Calculated properties

* orthorhombic SbAsS$_3$ (space group Pmn2$_1$): PET-MAD-S 1.6+D3(BJ) (machine-learned potential) (remark: doubtful: the cell and its end members may not have kept one structure) energy of mixing from Sb2S3 and As2S3 in the Pnma structure 14.54 meV/atom
* monoclinic Sb$_7$AsS$_{12}$ (space group Pm): DFT (LDA) (remark: doubtful: it includes the strain energy of another functional's geometry) energy of mixing from Sb2S3 and As2S3 in the Pnma structure 6.302 meV/atom